First-principles data

According to HSE06, Pb substituting for Ag in SnHgAg2Se2Te2 (space group C2) (sublattice concentration 1/8) (remark: doubtful: it includes the strain energy of another functional's geometry) has an energy of substitution of 0.53 eV. At the PBEsol level, In3Au5 (space group Cmcm) shows a density of states within about 0.4 eV of the Fermi energy of 0.323 states/eV per atom. At the HSE06 level, a neutral Sr interstitial in Al4Ag3AuSr2 (space group P-4m2) (30-atom supercell) shows a density of states within about 0.4 eV of the Fermi energy of 0.359 states/eV per atom. At the PBEsol level, NiCoCr16 (space group C2/m) shows a cell volume per atom of 11.1 Å^3/atom. At the PET-OMAD-S (machine-learned potential) level, AgScLa2 (space group P4mm) shows a cell volume per atom of 27.0 Å^3/atom. At the SevenNet-0 (machine-learned potential) level, the neutral Cd vacancy (site 5 of 6) in Cd6SSe4Te (space group Cm) (supercell size: 36 atoms, reference: pure elements) shows an E_f of 2.28 eV. At the r²SCAN level, VTi3CN3 (space group R3m) shows a density of states within about 0.2 eV of the Fermi energy of 0.414 states/eV per atom. At the r2SCAN+D3(BJ)-ATM level, the (10-10) face of Sn3Rh2RuMg3 (space group P-62m) (slab thickness = 6.5 Å) shows a density of states within about 0.2 eV of the Fermi energy of 0.548 states/eV per atom. At the HSE12 level, Mg6Te5Se (space group C2/m) shows a polycrystalline transverse sound velocity of 2.719 km/s and a Debye temperature from elastic wave velocities of 306.3 K. At the WC level, Ga substituting for Al (12-fold site) in Al3C (space group R-3m) (sublattice concentration 1/21) shows a density of states within about 0.4 eV of the Fermi energy of 0.241 states/eV per atom. According to PBEsol, Co2Mn (space group Cmcm) has a ΔEf of -0.03 eV/atom. According to PBEsol, a (001) film of Ce2S3 (about 8 Å thick, with Se for the outermost S) has a density of states within about 0.2 eV of the Fermi energy of 2.919 states/eV per atom, a spin polarisation in the vicinity of the Fermi level of 92.26 % and a maximum local spin moment of 0.873 μB.